With r²SCAN-L, we obtain for ordered Sn₀.₂₅Si₀.₇₅O₂ [P3] (remark: doubtful: the cell and its end members may not have kept one structure) a ΔE_mix vs. P6322 SiO₂ and P6322 SnO₂ of 10.33 meV/atom.